| Formula | System | Functional | Remark | Minimum eigenvalue of the total (electronic + ionic) dielectric tensor | Middle principal value of the diagonalised static permittivity tensor | Highest principal value of the static permittivity tensor |
|---|---|---|---|---|---|---|
| rutile TiO2 with 1 Ti replaced by In and 1 by V in a supercell of 8 formula units | lowest-energy ordering found, stress-free lattice, symmetry P1, ideal rutile axes chosen so that a ≤ b, single domain, mechanically clamped response at 0 K | GGA-PBEsol | the same calculation in r2SCAN+rVV10 missed its lab check; the cell is polar, so this may be a frozen ferroelectric's response; undoped rutile TiO2 comes out much too soft | 49.2 | 64.1 | 76.4 |
| rutile TiO2/HfO2 (001) superlattice | 3 and 1 cation planes in turn, stress-free, space group Imma, the ideal rutile cell's axes a ≤ b, single domain at 0 K and fixed strain | GGA-PBEsol | the same calculation in r2SCAN+rVV10 missed its lab check; undoped rutile TiO2 comes out much too soft | 34.7 | 103 | 314 |
| perovskite-phase CaTiO3 | coherent (111) film at -2% biaxial strain, one P21/c domain, pseudocubic axes a, b, c from shortest to longest, 0 K, strain held constant | LDA | the same calculation in r2SCAN+rVV10 missed its lab check; r2SCAN+rVV10 overestimates undoped CaTiO3's permittivity | 80.5 | 136 | 138 |
| perovskite-phase SrZrO3 | coherent (111) film at +2% biaxial strain, one P21/c domain, pseudocubic axes a, b, c from shortest to longest, 0 K, strain held constant | r2SCAN+rVV10 with PBEsol's Born charges and ε∞ | not checked against measurements | 34.5 | 40.4 | 44.2 |
| rutile TiO2 supercell (8 formula units) with 1 Er substituting for Ti and 1 F for O | lowest-energy configuration found, relaxed at zero stress, space group Cm, ideal rutile axes a ≤ b, single domain, clamped, 0 K | r2SCAN+rVV10 with PBEsol's Born charges and ε∞ | this method missed its lab check; the cell is polar, so this may be a frozen ferroelectric's response; undoped rutile TiO2 comes out much too soft | 59.2 | 80.7 | 105 |
| perovskite BaTiO3 with 4 Hf for Ti in 8 formula units | one quasi-random cell, stress-free, space group Cc, pseudocubic axes a ≤ b ≤ c, single domain at 0 K and fixed strain | LDA | the same calculation in r2SCAN+rVV10 missed its lab check; the cell is polar, so this may be a frozen ferroelectric's response | 53.3 | 59.5 | 61.2 |
| anatase TiO2 with 4 Si for Ti in 8 formula units | one quasi-random cell, stress-free, space group P2221, the ideal anatase cell's axes a ≤ b, single domain at 0 K and fixed strain | r2SCAN+rVV10 with PBEsol's Born charges and ε∞ | this method missed its lab check; a very soft mode makes the permittivity uncertain along one axis | 14.2 | 19.6 | 24.1 |
| perovskite-phase SrTiO3 | (001) film clamped to the lattice of SrIrO3, space group Ima2, pseudocubic axes a ≤ b, single domain at 0 K and fixed strain | r2SCAN+rVV10 with PBEsol's Born charges and ε∞ | this method missed its lab check; the cell is polar, so this may be a frozen ferroelectric's response; omits the quantum motion that keeps real SrTiO3 non-polar | 78.9 | 217 | 221 |